Calculated properties

amorphous In-Ga-Zn oxide (In:Ga:Zn = 1:3:2), O atom (of a hydroxyl; neighbours Ga at 1.95 Å (which has 5 O), Ga at 1.99 Å (5 O); H at 0.974 Å; 0.97 Å from the defect) at interstitial H (charge +1; as a hydroxyl; nearest metals Ga at 2.5 Å, Ga at 2.5 Å, Ga at 3.3 Å, Zn at 3.4 Å and Ga at 3.5 Å), 1 eV broadening, energy scale calibrated to ZnO's measured peak; r2SCAN with half a core hole (remark: not checked against measurements; a learned potential made the glass); peak absorption cross section at the oxygen K edge (1st peak out of 2) 1.28 Mb; O K-edge XAS intensity at the top of peak 2 of 2 (as a cross section) 0.64 Mb
surface-hydroxylated m-ZrO2(-111) (4.5 OH_br/nm²), Si atom (bonded to 4 Cl, and to 2 O of the surface) of intact adsorbed SiCl4, coverage 0.75 per nm²; r2SCAN+rVV10 (remark: partly dissociated, with a bond stretched by over 18%; a bond of the surface opens); length of the shortest silicon–chlorine bond 2.15 Å; longest Si-Cl bond distance 2.47 Å; shortest adsorbate–surface Si–O distance 1.74 Å; d_max(Si–O_surf) 1.75 Å; vertical distance above the highest heavy atom of the adsorbate-free surface 1.1 Å
the aqueous cleavage of the Si-O bond of Si(OSiH3)3-OSiH3 (a cluster model of SiO2) by two HF, 3 further explicit waters, etchant at 1 mol/L, its parts already together, associative path; B3LYP-D4/C-PCM (remark: this method missed its lab check); ΔG at 25 °C from the lower to the upper of the two points defining the ωB97M-V barrier 79.3 kJ/mol
reaction 2 RuCl4(g) + 11 AlH(CH3)2(g) → Ru2Al3(s) + 8 AlH(CH3)Cl(g) + 3/2 H2(g) + 14 CH3(g); ωB97M-V with measured sublimation enthalpies and rev-vdW-DF2's formation energy of the solid (remark: this method missed its lab check); change in enthalpy on reaction, ΔH, at 298 K 4.69 eV
hydroxylated α-Al2O3(0001), with 15.3 bridging OH per nm², reaction O-Al(NMe2)2* + H2O → O-Al(NMe2)(OH)* + HNMe2 (co-reactant's ligand exchange; following O-H* + Al(NMe2)3 → O-Al(NMe2)2* + HNMe2; the grafted Al is bonded to one O and one OH of the surface), 1.37 nm² cell; r2SCAN+rVV10 (remark: this method missed its lab check on barriers); energy barrier from an intermediate 0.33 eV; transition-state energy relative to the separated reactants -0.41 eV; reverse energy barrier from the product state before desorption 1.07 eV; overall kinetic barrier (largest E_later − E_earlier over all pairs of states, counting desorption) 0.85 eV
isolated Sc atom on defective free-standing ML GaSe (one V_Se, upper face), where it lands from below; r2SCAN+rVV10 (remark: this method missed its lab check); out-of-plane position relative to the sheet center plane -3.56 Å
β-Si3N4(0001) with F and NH coverages of 6.0 and 6.0 nm⁻², etch step (*N)2(*NH)SiF + H2O(g) → (*N)(*NH)SiF(OH) + *NH (H2O breaking the Si-N back bond (to *N)), 1.50 nm² cell; r2SCAN+rVV10; length of the newly formed Si–O bond in the product 1.62 Å; length of the newly formed N–H bond in the product 1.01 Å
gaseous NiOF, name: fluorooxonickel; binary-encounter-Bethe (BEB) theory on G0W0 levels//ωB97X-D3(BJ) (remark: not checked against measurements); peak total electron-impact ionisation cross-section 6.14 Å²; energy of the electron-impact ionisation cross-section maximum 122 eV
H-terminated Si(100)-(2×1) with one H per dimer atom, reaction Si-H* + AlMe2Cl → Si-Me* + AlHMeCl (ligand's swap with surface hydrogen), 1.18 nm² cell; rev-vdW-DF2//r2SCAN+rVV10 (remark: not checked against measurements); E_act (adsorbed reactants → TS) 1.04 eV; transition-state energy relative to the separated reactants 0.45 eV; reverse energy barrier from the product state before desorption 0.90 eV; overall kinetic barrier (largest E_later − E_earlier over all pairs of states, counting desorption) 1.04 eV
solid La(C5HMe4)3 (C5HMe4 has SMILES Cc1c(C)c(C)[cH-]c1C), molecular crystal, space group R-3, 2 formula units per primitive cell, hypothetical packing copied from the Ce analogue; rev-vdW-DF2 (remark: this method missed its lab check on differences between like compounds); zero-point energy change on sublimation -3.3 kJ/mol
Si2H6* → 2 SiH3* on N(CH3)2-precovered Mo(321) (3.6 N(CH3)2/nm²), 1.11 nm² cell; harmonic transition-state theory on r2SCAN+rVV10//rev-vdW-DF2 (remark: the same calculation in rev-vdW-DF2 missed its lab check on clean surfaces' barriers; the layer rearranges into a higher form than its reference, and a lower one may exist; getting through the layer probably has a higher barrier; only an estimate, as no saddle converged); log10 of the reactive uptake coefficient at 300 °C, excluding site blocking by the layer -0.1
monoclinic hafnium dioxide, Ti_{Hf}-F_{i} associate, charge -2, spin 1/2, about C1 symmetry; DD-PBE0 on HSE06 geometries; spin population summed over all F atoms 0.00 electrons; spin population summed over all Hf atoms 0.02 electrons; spin population summed over all O atoms 0.08 electrons; spin population summed over all Ti atoms 0.90 electrons
a-InGaZnO (In:Ga:Zn = 1:1:2), O atom (bonded to 2 Ga and 1 Zn; 2.74 Å from the defect) at interstitial H (charge +1; as a hydroxyl; nearest metals Zn at 2.4 Å, Zn at 2.6 Å, Ga at 2.6 Å, In at 2.8 Å and Ga at 2.8 Å); LAK on r2SCAN geometries (remark: such values missed their lab check; a learned potential made the glass); ¹⁷O quadrupole coupling constant (C_Q) 5.16 MHz
amorphous In-Ga-O with In:Ga = 1:1, O atom (bonded to 2 In and 1 Ga; 2.44 Å from the defect) at interstitial H (charge -1; as a hydroxyl; nearest metals In at 2.5 Å, In at 2.5 Å, In at 2.6 Å, In at 2.8 Å and Ga at 3.0 Å); HSE06 on r2SCAN geometries (remark: such values missed their lab check; a learned potential made the glass; metals trap two of the electrons, and in HSE06 such forms are almost never as stable as charge +1; includes a lasting rearrangement of the glass); ¹⁷O quadrupole coupling constant (C_Q) 4.45 MHz
ligand redistribution ZnH(C2H5)(g) + SiH4(g) → ZnH2(g) + SiH3CH2CH3(g); ωB97X-D3(BJ); reaction entropy ΔSr (298 K, 1 bar) -3.9 J/(mol K); reaction zero-point energy change ΔE_ZPE -0.2 kJ/mol
amorphous In-Ga-O with In:Ga = 1:5, Ga atom (bonded to 4 O; to 5 O without the defect; 2.53 Å from the defect) at an O vacancy (charge +2; the missing O was bonded to 3 Ga; nearest metals Ga at 1.8 Å, Ga at 2.3 Å, Ga at 2.4 Å, Ga at 2.5 Å and In at 3.5 Å); LAK on r2SCAN geometries (remark: such values missed their lab check; a learned potential made the glass); ⁷¹Ga quadrupole coupling constant (C_Q) -15.2 MHz
gas-phase dissociative ionization e⁻ + Pt(CO)3(PMe3) → Pt(CO)3⁺ + PMe3 + 2 e⁻; ωB97M-V//ωB97X-D3(BJ) (remark: not checked against measurements; far from the other functionals); thermochemical threshold Eth(0 K) 9.60 eV
amorphous In-Zn-O with In:Zn = 5:1, O atom (neighbours Zn at 2.05 Å (which has 5 O), In at 2.14 Å (5 O), In at 2.17 Å (6 O), In at 2.17 Å (5 O); 3.39 Å from the defect) at an O vacancy (charge +2; the missing O was bonded to 3 In and 1 Zn; nearest metals Zn at 1.3 Å, In at 2.3 Å, In at 2.4 Å, In at 2.9 Å and Zn at 3.2 Å); r2SCAN ΔSCF (remark: not checked against measurements; a learned potential made the glass; includes a lasting rearrangement of the glass; without the cell's charged background, about 0.2 eV higher per unit of positive charge); O 1s core-level binding energy shift relative to the O average in the defect-free film 0.42 eV
Ta(CH3O)5 + N2H4 → Ta(NH2NH)(CH3O)4 + CH3OH (gas-phase protonolysis); PBE0-D3(BJ)//ωB97X-D3(BJ) (remark: the same calculation in ωB97M-V missed its lab check on activation energies; the saddle lies below the separated products); enthalpy of activation at 298 K (singlet pathway, from separated reactants) 4.2 kJ/mol
H substituting for one Ta atom at a depth of 1.2 Å in Si-terminated TaSi2(10-12), H sits at the side of the vacancy, whose formation is included; RPBE on rescaled rev-vdW-DF2 geometries (remark: the same calculation in rev-vdW-DF2 missed its lab check on pure metals; metastable, as the impurity lies lower away from the site); substitution energy E_sub, H on Ta site, μ_H = ½ μ(H2, gas), μ_Ta = μ(bulk Ta) 2.68 eV; solute segregation energy (zero at the corresponding site 4.2 Å deep, negative where this site is more stable) -1.32 eV
(000-1) face of 4H-SiC with one H on each top C atom, after adsorbing 4.1 HF units per nm², 0.98 nm² cell; HSE06//r2SCAN+rVV10 (remark: a rebuilt layer, which a real surface needn't reach; on the hexagonally stacked one of this polytype's two terraces; r2SCAN+rVV10 missed its lab check on level shifts); E_HOMO of the slab's top half (vs. vacuum level) -5.80 eV; local LUMO energy in the slab's upper half (vacuum level as zero) -2.30 eV
first-order saddle point on the gas-phase protolysis pathway from MoBr4 + H2O2 to Mo(OOH)Br3 + HBr, triplet path; ωB97X-D3(BJ); length of the breaking Mo–Br bond 2.71 Å; Mo-Br Mayer bond order (breaking bond) 0.57; length of the breaking H–O bond 1.39 Å; H-O Mayer bond order (breaking bond) 0.26; r(Mo–O) for the bond being formed 2.04 Å; MBO of the forming Mo–O bond 0.93
(111) face of bare platinum, ordered monolayer of the carboxylic acid C7HF5O2 (R-COOH → RCOO* + ½ H2, R = pentafluorophenyl), 4.28 molecules per nm², 2 per cell; BEEF-vdW on rev-vdW-DF2 geometries (remark: this kind of calculation missed its lab check; such changes were mostly too negative); work function difference (coated minus uncoated) -0.16 eV
interstitial H in amorphous In-Sn-Zn oxide (In:Sn:Zn = 4:1:1), 150-atom sample no. 2, Fermi level at the conduction band minimum, against ½H2; HISS (remark: a learned potential made the glass; not checked against measurements); formation energy of the energetically most favourable site, charge +1 -1.27 eV; formation energy E_f at the most favorable site for charge -1, with the -1 state restricted to the hydride 0.59 eV